- Cu₂PbO₂ (space group #141): MACE-MPA-0 (machine-learned potential) (remark: without LO-TO splitting) highest phonon wavenumber at q = 0 (without LO–TO splitting) 574 cm-1
- Li6Bi2SC4O16 (space group Fd-3): DFT (PBEsol) (remark: without LO-TO splitting) highest phonon wavenumber at q = 0 (without LO–TO splitting) 1416 cm-1
- NbMo₂Ge₂ (space group #127): DFT (PBEsol) (remark: without LO-TO splitting) highest phonon wavenumber at q = 0 (without LO–TO splitting) 297 cm-1
- HgZn₅Se₃Te₃ (space group #156): Stillinger-Weber (force field) (remark: without LO-TO splitting) highest phonon wavenumber at q = 0 (without LO–TO splitting) 313 cm-1
- Pt6Se (space group R-3m): SevenNet-0 (machine-learned potential) (remark: without LO-TO splitting) highest phonon wavenumber at q = 0 (without LO–TO splitting) 142 cm-1
- Mg₅Eu (space group #191): DFT (PBEsol) (remark: without LO-TO splitting) highest phonon wavenumber at q = 0 (without LO–TO splitting) 306 cm-1
- MoNb₆ (space group #12): PET-OMat-S (machine-learned potential) (remark: without LO-TO splitting) highest phonon wavenumber at q = 0 (without LO–TO splitting) 212 cm-1
- TlS (space group I4/mcm), on the lattice of TlSe: DFT (r2SCAN) (remark: without LO-TO splitting) highest phonon wavenumber at q = 0 (without LO–TO splitting) 287 cm-1
- Ge3SeTe2 (space group P3m1): DFT (PBEsol) (remark: without LO-TO splitting) highest phonon wavenumber at q = 0 (without LO–TO splitting) 182 cm-1
- C6H8I4Hg2N2 (space group P-1): rVV10 (remark: without LO-TO splitting) highest phonon wavenumber at q = 0 (without LO–TO splitting) 3066 cm-1
- In₂AuPtLa (space group #129): PET-OMat-S (machine-learned potential) (remark: without LO-TO splitting) highest phonon wavenumber at q = 0 (without LO–TO splitting) 185 cm-1
- Be4Zn2Se5Te (space group P3m1): PET-OMat-S (machine-learned potential) (remark: without LO-TO splitting) highest phonon wavenumber at q = 0 (without LO–TO splitting) 544 cm-1